Calculated properties

| crystal | space group | system | functional | remark | result |
|---|---|---|---|---|---|
| α-gallium nitride | - | complex of substitutional B on the Ga site and substitutional F on the N site, lowest formation energy configuration for each q | HSE | not checked against measurements | relaxation volume (charge 0) -7.1 Å³; slope of the formation energy with tensile biaxial strain in the (001) plane (charge 0) 455 meV/%; slope of the formation energy with tensile strain under uniaxial stress along [100] (charge 0) 155 meV/% |
| clean CoSi₂(111) with the surface stacking sequence Si/Co/Si | - | C atom (bonded to 3 H and C; one of 4 alike) of intact adsorbed Zr(NEtMe)4, adsorbate coverage of 0.91 per nm² | PBEsol ΔSCF on r²SCAN+rVV10 geometries | not checked against measurements | core-level C 1s binding-energy shift (relative to C bonded to 3 H and C in gaseous Zr(NEtMe)4, after adding the adsorbate-free surface's work function) 0.18 eV |
| silanol-terminated SiO₂(101) in the α-cristobalite structure, α_OH = 4.9 OH/nm² (single silanols only) | - | reaction O-Zr(NMe2)3* → O-ZrH(NMe2)2* + MeN=CH2 (β-hydride elimination; following O-H* + Zr(NMe2)4 → O-Zr(NMe2)3* + HNMe2; the grafted Zr is bonded to one O and one OH of the surface), 1.63 nm² surface cell | r²SCAN+rVV10 | - | zero-point correction to the activation barrier -0.12 eV; zero-point correction to the reaction energy (to the separated products) -0.19 eV |
| bare TiN(100) versus amorphous SiO2 with 4.1 OH per nm² | - | initial uptake of (2,4-dimethylpentadienyl)(ethylcyclopentadienyl)ruthenium after the inhibitor aniline (100 Pa; a layer with a one-molecule gap in each cell wherever it stays), precursor at 10 Pa | transition-state theory on r²SCAN+rVV10 (no better than guessing on published processes) | this method missed its lab check on sticking probabilities; first steps on ideal surfaces, not a film's selectivity; one patch of a glass that a learned potential made; the limits are for a further step that takes 1 s or no time; the slab has a lower form; this approach missed its lab check on selectivity; uptake on SiO2 is rough; uptake on TiN(100) is rough | lower limit of log10 of the uptake rate on TiN(100) over that on SiO2 (150 °C) -48.5; upper limit of log10 of the uptake rate on TiN(100) over that on SiO2 (150 °C) -40.7 |
| bare W(110) versus amorphous HfO2 with 6.7 OH per nm² | - | initial uptake of tetrakis(dimethylamido)hafnium after the inhibitor bis(dimethylamino)dimethylsilane (100 Pa; a full layer wherever it stays), precursor at 10 Pa | transition-state theory on r²SCAN+rVV10 (no better than guessing on published processes) | this method missed its lab check on sticking probabilities; first steps on ideal surfaces, not a film's selectivity; one patch of a glass that a learned potential made; the limits are for a further step that takes 1 s or no time; this approach missed its lab check on selectivity; uptake on HfO2 is rough; uptake on W(110) may be too high | lower limit of log10 of the uptake rate on W(110) over that on HfO2 (150 °C) -8.7; lower limit of log10 of the uptake rate on W(110) over that on HfO2 (250 °C) -6.9; lower limit of log10 of the uptake rate on W(110) over that on HfO2 (350 °C) -5.7; upper limit of log10 of the uptake rate on W(110) over that on HfO2 (150 °C) -3.5; upper limit of log10 of the uptake rate on W(110) over that on HfO2 (250 °C) -2.7; upper limit of log10 of the uptake rate on W(110) over that on HfO2 (350 °C) -2.1 |
| reaction Cu(cyclo[CCHCHCHCH])* → Cu* + cyclo[CCHCHCHCH]* on Al-terminated θ-CuAl2(001) | - | - | optB88-vdW//rev-vdW-DF2 | this method puts whole depositions too far uphill; the surface itself rearranges | reaction energy (each species adsorbed separately) -0.09 eV |
| YAl3N4 | Cm | Cr on Al's site, an ordered alloy, on the 2a site with 4 N neighbours at a mean 1.95 Å | r²SCAN | - | distance from the Cr atom to its nearest neighbour, N (charge 0) 1.88 Å; displacement of the Cr atom from the lattice site (charge 0) 0.09 Å; distance from the Cr atom to its nearest neighbour, N (charge -1) 1.98 Å; displacement of the Cr atom from the lattice site (charge -1) 0.13 Å |
| tetragonal (P42/nmc) HfO2 | - | clamped to the polar phase's (101) plane at +2% biaxial strain, in its own lowest orientation | DFT-LDA | not checked against measurements; the tetragonal cell is distorted, and is tetragonal only on average | shortest edge of the pseudocubic cell 5.002 Å; middle edge of the pseudocubic cell 5.077 Å; longest edge of the pseudocubic cell 5.114 Å |
| amorphous In-Ga-Zn-O (In:Ga:Zn = 1:3:6) | - | O atom (bonded to 1 Ga and 3 Zn; 3.55 Å from the defect) at interstitial H (charge -1; as H on metal; nearest metals Ga at 1.6 Å, Ga at 2.3 Å, Zn at 2.6 Å, Zn at 3.1 Å and Zn at 3.3 Å) | LAK on r²SCAN geometries | such values missed their lab check; a learned potential made the glass; usually not the lowest form at this charge | quadrupole coupling C_Q of ¹⁷O 1.21 MHz |
| dissociation of adsorbed CH₂NHC into adsorbed CHNHC and H on Ni(111) | - | - | rev-vdW-DF2 | this method missed its lab check | activation barrier from the adsorbed reactant 0.72 eV |
| aqueous reaction Si(NH₂)₃-NHSiH₃ + HF₂⁻ (Si–N scission, SiN_x cluster model) | - | extra explicit waters: 3, etchant: 1 M, mechanism: associative | ωB97M-V/SMD//B3LYP-D4 | this method missed its lab check; probably overstates the barrier, as another protonated group would leave first; ωB97M-V's Si-N barriers are far below those from measured etch rates | Gibbs energy barrier at 25 °C (largest rise from the reactants or any minimum reached first) 65.0 kJ/mol; log10 of the Eyring rate per bond in s⁻¹ (25 °C, 1 mol/L of etchant) 1.4; log10 of the second-order Eyring rate constant per bond in L mol⁻¹ s⁻¹ (25 °C, dilute limit) 5.7 |
| Si substitutional at the W site of freestanding single-layer 2H-WS₂ | - | - | HSE | such sites, shapes and spins missed their lab check | net spin moment (charge +1) 1 μB; distance from the Si atom to its nearest neighbour, S (charge +1) 2.20 Å; Bader charge of the Si atom (charge +1) 2.31 e; distance from the Si atom to its nearest neighbour, S (charge 0) 2.21 Å; Bader charge of the Si atom (charge 0) 2.36 e; net spin moment (charge -1) 1 μB |
| low-density amorphous InGaZnO₄ (5.53 g/cm³) | - | Ga atom (bonded to 4 O; 2.65 Å from the defect) at interstitial H (charge -1; as H on metal; nearest metals Zn at 1.8 Å, In at 1.9 Å, Ga at 2.6 Å, Zn at 2.7 Å and Ga at 3.4 Å) | r²SCAN | such values missed their lab check; a learned potential made the glass; usually not the lowest form at this charge | quadrupole coupling C_Q of ⁷¹Ga -23.0 MHz; field-gradient asymmetry η 0.54 |
| beta-silicon nitride | - | complex of substitutional C on the N site and a vacant N site, charge +1, spin 1/2, on the N site with 3 Si at a mean 1.74 Å and the N site with 3 Si at a mean 1.74 Å, about C1 symmetry, nucleus: N with 3 Si at 1.73 to 1.75 Å, 3.09 Å from the atom with the most spin | HSE | this charge is never the stable one | isotropic ¹⁴N hyperfine coupling a 3.02 MHz; axial ¹⁴N hyperfine coupling b (A∥ = a + 2b) 1.43 MHz; quadrupole coupling eQVzz/h of ¹⁴N -2.14 MHz; field-gradient asymmetry η 0.06; net spin on the atom (in its Voronoi cell) 0.026 electrons; net s spin on the atom (in its PAW sphere) 0.001 electrons |
| O_i in a-In-Zn-O (In:Zn = 5:1) | - | peroxo species when q = 0, r(O–In) = 2.16, 2.24 Å and, for the partner atom, r(O′–In) = 2.16, 2.28 Å | r²SCAN | a learned potential made the glass; not checked against measurements, and a related check on crystals missed; one site in one model; includes a lasting rearrangement of the glass | transition level above valence band (0/-2) 0.48 eV |
| conversion of adsorbed CH₃NC and adsorbed oxygen into adsorbed CH₂NC and adsorbed OH on Co(0001) | - | - | r²SCAN+rVV10//rev-vdW-DF2 | the same calculation in rev-vdW-DF2 missed its lab check | activation barrier from the separately adsorbed reactants 1.10 eV |
| Cl-doped amorphous In-Ga-O (one Cl_O, In:Ga = 2:1) | - | on a threefold O site with Ga (1.86, 1.94 Å) and In (2.26 Å) neighbors in the defect-free host, Fermi energy at the conduction band edge, with respect to ½Cl₂ and ½O₂ | HSE | a learned potential made the glass; not checked against measurements; one site in one model; includes a lasting rearrangement of the glass | formation energy (charge -1) 3.87 eV |
| (110)-oriented SrTiO₃/BaZrO₃ perovskite superlattice | - | 3 and 1 cation planes in turn, stress-free, space group Pmc21, pseudocubic axes a ≤ b | GGA-PBEsol | the same calculation in PBEsol on the r2SCAN+rVV10 structure missed its lab check; its symmetry isn't settled | optical permittivity along a 5.74; optical permittivity along b 5.74; optical permittivity along c 5.23 |
| a-InGaO (In:Ga = 1:5) | - | O atom (neighbours Ga at 1.91 Å (which has 5 O), In at 2.12 Å (6 O), In at 2.13 Å (5 O); 2.78 Å from the defect) at an O vacancy (charge 0; the missing O was bonded to 1 In and 2 Ga; nearest metals In at 1.5 Å, Ga at 1.8 Å, Ga at 2.5 Å, Ga at 3.4 Å and Ga at 3.7 Å) | LAK on r²SCAN geometries | such values missed their lab check; a learned potential made the glass | quadrupole coupling C_Q of ¹⁷O 2.88 MHz; field-gradient asymmetry η 0.77 |
| CHCH₂CHC_ads on ruthenium (0001) | - | - | RPBE//rev-vdW-DF2 | the same calculation in rev-vdW-DF2 missed its lab check | formation energy (against CH4(g) and H2(g)) 4.57 eV |
| exchange equilibrium [MoO₄]^2- + H₂O₂ <=> [MoO₃(O₂)]^2- + H₂O in aqueous medium | - | ligand, in any protonation state: peroxide | ωB97M-V/SMD//B3LYP-D4 with 12 explicit outer waters | not checked against measurements, and ωB97M-V/SMD's mean absolute error on binding constants is 1.8 log units | log10 of the equilibrium constant at 25 °C 0.2; standard Gibbs energy of reaction at 25 °C -1.2 kJ/mol |
| bare Ir(111) surface | - | C atom (in C4H13NSi2; bonded to 3 H and Si; one of 4 alike) of reacted SiMe3(NHSiMe3) (split into C4H13NSi2 (on Ir) and 2 × CH3 (on Ir)), adsorbate coverage of 0.98 per nm² | PBEsol ΔSCF on r²SCAN+rVV10 geometries | not checked against measurements; other products may be lower; a charge-transfer final state, so the main line may lie higher | core-level C 1s binding-energy shift (relative to C bonded to 3 H and Si in gaseous SiMe3(NHSiMe3), after adding the adsorbate-free surface's work function) 0.06 eV |
| gaseous [Ag(OH)]2 | - | - | PBE0-D3(BJ) | - | Ag-O distance (centre to ligand) 2.217 Å; intrinsic atomic orbital charge on the central Ag 0.68 e; Bader charge on the central Ag 0.62 e; distance between the two central atoms 2.846 Å |
| amorphous In-Ga-Zn-O (In:Ga:Zn = 3:1:1) | - | metal with the most spin at an O vacancy holding one H (charge 0; with one electron trapped on metals) | r²SCAN | not checked against measurements; a learned potential made the glass; this method's Ga and In couplings were 30 to 70% too small in two measured radicals; the isotropic part lacks core polarization; such forms are almost never the stable ones; some sites may ionize in a larger cell | isotropic ¹¹⁵In hyperfine coupling (mean over 4 sites where that is In) 3423 MHz; isotropic ¹¹⁵In hyperfine coupling (lowest of 4 sites where that is In) 2420 MHz; isotropic ¹¹⁵In hyperfine coupling (highest of 4 sites where that is In) 4511 MHz; scatter (1σ) of the isotropic ¹¹⁵In hyperfine coupling (over 4 sites where that is In) 1097 MHz |